Computed values

optB88-vdW//rev-vdW-DF2 run on CH₂* on Al-terminated D0₂₃ (tI16) ZrAl₃(110) (remark: the same calculation in rev-vdW-DF2 missed its lab check) finished: formation energy (against CH4(g) and H2(g)) = 0.31 eV
r²SCAN+rVV10 run on SiO₂(101) (α-cristobalite, 4.9 single silanols/nm²), reaction Zr-O-H* + InMe3 → Zr-O-InMe2* + CH4 (next cycle's ligand exchange; following O-H* + ZrCl4 → O-ZrCl3* + HCl and then O-ZrCl3* + H2O → O-ZrCl2(OH)* + HCl and then O-ZrCl2(OH)* + H2O → O-ZrCl(OH)2* + HCl and then O-ZrCl(OH)2* + H2O → O-Zr(OH)3* + HCl; the grafted Zr is bonded to one O and one OH of the surface), simulation cell of area 1.63 nm² (remark: other bonds change too) finished: highest occupied level of the slab (after the step, with any gaseous product gone, relative to vacuum) = -6.41 eV, lowest unoccupied level of the slab (after the step, with any gaseous product gone, relative to vacuum) = -1.35 eV, change in the cell's outward dipole (after the step, with any gaseous product gone, from the surface before the step) = 0.08 e Å
harmonic transition-state theory on optB88-vdW//rev-vdW-DF2 run on reaction HfCpCl3* → Hf(cyclo[CCHCHCHCH])Cl3* + H* on Si-terminated HfSi(210) (axes b < c < a) (remark: the same calculation in rev-vdW-DF2 missed its lab check on barriers; the barrier may be too low, as DFT didn't follow the whole path) finished: log10 of the forward rate constant in s⁻¹ (200 °C) = 4.8, log10 of the forward rate constant in s⁻¹ (300 °C) = 6.3, log10 of the forward rate constant in s⁻¹ (400 °C) = 7.3, log10 of the reaction probability per collision from the gas (300 °C) = 0.0
RPBE//r²SCAN+rVV10 run on otherwise clean InP(111)A (2×2), reaction AsH3(g) + Cl* → AsH2* + HCl(g) (exchange with a surface group; the molecule's H atom bonds to the surface group's Cl atom, and the rest of the molecule stays on the surface) at a surface In atom, neighbouring P site occupied by H, cell area 1.80 nm² (remark: not checked against measurements; the barrier may be largely the molecule's release from another site; the saddle may be that of another motion) finished: activation barrier (from the adsorbed state) = 1.01 eV, transition-state energy (relative to the separated reactants) = 0.94 eV, reverse barrier (from the adsorbed products) = 0.07 eV, overall barrier (largest rise from any state to a later one, desorption included) = 1.01 eV
r²SCAN ΔSCF on r²SCAN+rVV10 geometries run on 2×1-reconstructed Ge(100) slab with both atoms of every dimer singly H-terminated, F atom (bonded to Ge of the surface; accepting an H bond from F) of reacted F2 (split into HF (with H from the slab, with no bond to the surface) and F (on Ge)), θ = 0.78 nm⁻² (remark: other products may be lower) finished: core-level F 1s binding energy (from the vacuum level of the adsorbate-free surface, calibrated to one measured line) = 689.39 eV
RPBE//rev-vdW-DF2 run on dissociation of adsorbed HI into adsorbed H and I on the Si-terminated (112) surface of tetragonal WSi₂ at an initial chlorine coverage of 4.8 atoms/nm², A = 1.24 nm² finished: energy of the transition state less that on the clean surface, both relative to the gas = 0.90 eV
harmonic transition-state theory on rev-vdW-DF2 run on reaction Rh(Me-amd)(CO)2* + O* → Rh(CH3NC(CH3)NCH2)(CO)2* + OH* on Rh(111) precovered with 10.2 O per nm², 1.57 nm² cell, Me-amd: N,N'-dimethylacetamidinate (remark: this method missed its lab check on clean surfaces' barriers; the barrier may be too high, as the path starts above the reactants' lowest state; may be too fast, as any rise to the separated fragments isn't counted) finished: log10 of the forward rate constant in s⁻¹ (200 °C, per site at unit coverages) = 2.6, log10 of the forward rate constant in s⁻¹ (300 °C, per site at unit coverages) = 4.7, log10 of the forward rate constant in s⁻¹ (400 °C, per site at unit coverages) = 6.2
detailed balance with unit sticking on rev-vdW-DF2 run on PtF₂* on Pt(111) (remark: this method missed its lab check on binding energies) finished: log10 of the desorption rate constant in s⁻¹ (200 °C) = -12.3, log10 of the desorption rate constant in s⁻¹ (300 °C) = -7.3, log10 of the desorption rate constant in s⁻¹ (400 °C) = -3.8